Computed values

At the DFT (PBEsol) level, Sc3InAl4N8 (R-3m) (remark: doubtful: it includes the strain energy of another functional's geometry) shows an energy of formation of -1.36 eV/atom. At the SevenNet-0+D3(BJ) (machine-learned potential) level, MgCdSn2O6 (R3) shows an energy of formation of -1.89 eV/atom. At the r2SCAN meta-GGA level, cubic perovskite lead metastannate (Pm-3m) (remark: doubtful: it includes the strain energy of another functional's geometry) shows an energy of formation of -1.58 eV/atom. At the DFT-LDA level, Y2O3 (yttrium(III) oxide) (R-3c) shows an energy of formation of -3.89 eV/atom. In the lab, Y2O3 (C) shows a formation enthalpy of -3.9494 eV/atom (298 K). According to r2SCAN+rVV10, LuGa2AlO6 (R3) (remark: doubtful: it includes the strain energy of another functional's geometry) has an energy of formation of -2.92 eV/atom. According to WC, Fe2P (P-62m) (remark: doubtful: it includes the strain energy of another functional's geometry) has an energy of formation of -0.52 eV/atom. As measured, it has a formation enthalpy of -39 kcal/mol (298 K). According to SevenNet-0 (machine-learned potential), CuMnSb (I-4m2) has an energy of formation of 0.07 eV/atom. According to DFT (PBEsol), ScTaFe2 (Fm-3m) has an energy of formation of -0.24 eV/atom. At the PET-MAD-S 1.6 (machine-learned potential) level, a two-dimensional crystal of NbSnTe4 shows an energy of formation of -0.30 eV/atom. According to DFT (PBEsol), ordered InSb0.75P0.25 (P-43m) has an energy of formation of -0.08 eV/atom. At the DFT (PBEsol) level, V4P2O (P-6m2) shows an energy of formation of -0.87 eV/atom. At the r2SCAN+rVV10 level, Sn2Te3Se (R-3m) (remark: doubtful: it includes the strain energy of another functional's geometry) shows an energy of formation of -0.19 eV/atom.